binary-encounter-Bethe (BEB) theory on Hartree-Fock orbitals with an ωB97M-V threshold gives gaseous GaCl2(OMe) (name: dichloro(methoxo)gallium) (remark: not checked against measurements) a total electron-impact ionization cross section at the peak of 12.5 Å² and a position of the maximum in the electron ionisation cross-section of 80 eV. binary-encounter-Bethe (BEB) theory on Hartree-Fock orbitals with an ωB97M-V threshold gives gaseous AlMe2(SMe) (name: (methanethiolato)dimethylaluminium) (remark: not checked against measurements) a total electron-impact ionization cross section at the peak of 15.7 Å² and a position of the maximum in the electron ionisation cross-section of 66 eV. binary-encounter-Bethe (BEB) theory on Hartree-Fock orbitals with an ωB97M-V threshold predicts that gaseous SiCl2(NHMe2) (name: dichloro(dimethylamine)silicon) (remark: not checked against measurements) has a total electron-impact ionization cross section at the peak of 17.3 Å² and a position of the maximum in the electron ionisation cross-section of 70 eV. binary-encounter-Bethe (BEB) theory on Hartree-Fock orbitals with an ωB97M-V threshold gives gaseous Ru(Me-amd) (name: (N,N'-dimethylacetamidinato)ruthenium) (remark: not checked against measurements; its ionization threshold is unsure; Hartree-Fock's electronic state may differ from DFT's; a ground state's spin is unsure) a total electron-impact ionization cross section at the peak of 21.8 Å² and a position of the maximum in the electron ionisation cross-section of 74 eV. binary-encounter-Bethe (BEB) theory on Hartree-Fock orbitals with an ωB97M-V threshold gives gaseous Me2SO2 (name: dimethyl sulfone) a total electron-impact ionization cross section at the peak of 10.4 Å². binary-encounter-Bethe (BEB) theory on Hartree-Fock orbitals with an ωB97M-V threshold predicts that gaseous SbI (name: antimony monoiodide) (remark: not checked against measurements) has a total electron-impact ionization cross section at the peak of 10.7 Å² and a position of the maximum in the electron ionisation cross-section of 48 eV. binary-encounter-Bethe (BEB) theory on Hartree-Fock orbitals with an ωB97M-V threshold gives gaseous SiCl(OEt) (name: chloro(ethoxo)silicon) (remark: not checked against measurements) a total electron-impact ionization cross section at the peak of 12.6 Å² and a position of the maximum in the electron ionisation cross-section of 74 eV. binary-encounter-Bethe (BEB) theory on Hartree-Fock orbitals with an ωB97M-V threshold predicts that gaseous ReO3(OH) (name: hydroxotrioxorhenium) (remark: not checked against measurements; Hartree-Fock's electronic state may differ from DFT's) has a total electron-impact ionization cross section at the peak of 9.01 Å² and a position of the maximum in the electron ionisation cross-section of 101 eV. binary-encounter-Bethe (BEB) theory on Hartree-Fock orbitals with an ωB97M-V threshold gives gaseous BCl2(OSiH3) (name: dichloro(siloxy)borane) (remark: not checked against measurements) a total electron-impact ionization cross section at the peak of 12.4 Å² and a position of the maximum in the electron ionisation cross-section of 74 eV. binary-encounter-Bethe (BEB) theory on Hartree-Fock orbitals with an ωB97M-V threshold gives gaseous SbCl2Br (name: bromodichloroantimony) (remark: not checked against measurements) a total electron-impact ionization cross section at the peak of 13.8 Å² and a position of the maximum in the electron ionisation cross-section of 65 eV. binary-encounter-Bethe (BEB) theory on Hartree-Fock orbitals with an ωB97M-V threshold predicts that gaseous SiMe(OMe)2 (name: dimethoxo(methyl)silicon) (remark: not checked against measurements) has a total electron-impact ionization cross section at the peak of 14.2 Å² and a position of the maximum in the electron ionisation cross-section of 80 eV. binary-encounter-Bethe (BEB) theory on Hartree-Fock orbitals with an ωB97M-V threshold predicts that gaseous CoCl2(C2H4) (name: dichloro(ethylene)cobalt) (remark: not checked against measurements; Hartree-Fock's electronic state may differ from DFT's) has a total electron-impact ionization cross section at the peak of 13.8 Å² and a position of the maximum in the electron ionisation cross-section of 76 eV. binary-encounter-Bethe (BEB) theory on Hartree-Fock orbitals with an ωB97M-V threshold gives gaseous Ir(MeCp)(chd) (name: (1,3-cyclohexadiene)(methylcyclopentadienyl)iridium) (remark: not checked against measurements; Hartree-Fock's electronic state may differ from DFT's) a total electron-impact ionization cross section at the peak of 33.6 Å² and a position of the maximum in the electron ionisation cross-section of 74 eV. binary-encounter-Bethe (BEB) theory on Hartree-Fock orbitals with an ωB97M-V threshold gives gaseous PbCl2 (name: lead dichloride) (remark: not checked against measurements; too low, as an outer core shell is left out) a total electron-impact ionization cross section at the peak of 10.5 Å² and a position of the maximum in the electron ionisation cross-section of 62 eV. binary-encounter-Bethe (BEB) theory on Hartree-Fock orbitals with an ωB97M-V threshold predicts that gaseous GeHBr (name: bromogermylene) (remark: not checked against measurements) has a total electron-impact ionization cross section at the peak of 8.42 Å² and a position of the maximum in the electron ionisation cross-section of 56 eV. binary-encounter-Bethe (BEB) theory on Hartree-Fock orbitals with an ωB97M-V threshold gives gaseous AsOBr2 (name: dibromooxoarsenic) (remark: not checked against measurements; its ionization threshold is unsure) a total electron-impact ionization cross section at the peak of 11.6 Å² and a position of the maximum in the electron ionisation cross-section of 68 eV.